At the DFT-r2SCAN level, Lu3Nb2WO12 (P-1) shows an E_form of -3.23 eV atom⁻¹. At the DFT-r2SCAN level, triclinic Bi4PbBa3O12 (#1) shows an E_form of -1.78 eV atom⁻¹. At the DFT-r2SCAN level, rhombohedral Ga4Co5As2 (#166) shows an E_form of -0.07 eV atom⁻¹. According to DFT-r2SCAN, rhombohedral Nb4Pt2N3 (#166) has an E_form of -1.02 eV atom⁻¹.